We ran MACE-MPA-0 (machine-learned potential) on Sn4Sr2PbBaO12 (P4/mmm) and found that its energy of formation is -2.13 eV per atom.

We ran SevenNet-0 (machine-learned potential) on Na3KSe2 (C2/m) and found that its energy of formation is -1.02 eV per atom.